Compound & Symmetry & Case & Method & Remark & Surface energy [J m⁻²] \\
\hline
intermetallic RuIrCu (100) surface & P4/nmm, tetragonal & 10.7 Å film & GGA-PBEsol & - & 2.95 \\
intermetallic Sr$_{5}$AgZn$_{4}$ (101) surface & P4/mmm, tetragonal & 7.5 Å film & r²SCAN & - & 0.68 \\
aluminum molybdenum oxide Al$_{2}$MoO$_{6}$ & P4$_{2}$/mnm, tetragonal & (100) surface, 6.7 Å film & r²SCAN & - & 1.34 \\
intermetallic IrRhCoCu (11-20) surface & P3m1, trigonal & 5.3 Å film & GGA-PBEsol & - & 2.79 \\
strontium lanthanum germanide SrLaGe$_{4}$ & I-4m2, tetragonal & (100) surface, 9.0 Å film & GGA-PBEsol & - & 0.85 \\
LaHS$_{2}$ (110) surface & P2$_{1}$/m, monoclinic & 10.1 Å film & HSEsol & doubtful: it includes the strain energy of another functional's geometry & 0.83 \\
intermetallic CaYPt$_{4}$Sn$_{2}$ (11-20) surface & P-6m2, hexagonal & 4.5 Å film & GGA-PBEsol & - & 1.20 \\
Cu$_{2}$HgGeSSe$_{3}$ (010) surface & Cm, monoclinic & 12.1 Å film & DFT-LDA & doubtful: it includes the strain energy of another functional's geometry & 0.66 \\